{"formula": "Bi2GaHf6", "sg": "No. 189", "case": "V_Hf× (12-fold site), 27-atom supercell, referenced to the pure elements", "xc": "HSE", "remark": "doubtful: it includes the strain energy of another functional's geometry", "E_f [eV]": 2.3}
{"formula": "FeSbSe", "sg": "No. 14", "xc": "HSE", "calculated lowest direct band-gap energy E_dir [eV]": 1.446}
{"formula": "NbS3TeW", "sg": "No. 25", "case": "Sb_W (10-fold site), 1 of 4 replaced", "xc": "HSEsol+SOC", "electronic density of states near the Fermi level (within about 0.4 eV) [states/eV per atom]": 0.272}
{"formula": "NTi2Zn", "case": "(10-10) slab, about 13 Å thick, with zirconium in place of the outermost titanium", "xc": "HSE", "calculated E_gap [eV]": 0.0}